We ran r²SCAN+U on K2Fe2SiO6 in P43 and found that its strain at the best match to sapphire(0001) that keeps its symmetry is 1.1 %, its smallest cell that fits sapphire(0001) within 2% is 30 Å², its strain at the best simple match to Si(001) that keeps its symmetry is 1.1 % and its strain at the best simple match to sapphire(0001) is 1.1 %.